Computed values

Formula & Space group & System & Method & Theoretical VBM–CBM gap [eV] \\
\hline
Mg3Zn3S4Se2 & P3m1 & - & HSE06 & 2.87 \\
Ag4GeZn2 & Cmmm & - & HSE06 & 0.00 \\
BaIn5Pt & P4/mmm & - & HSE06 & 0.00 \\
Au4HfMn & P4/mmm & at 16 GPa & HSE12s & 0.00 \\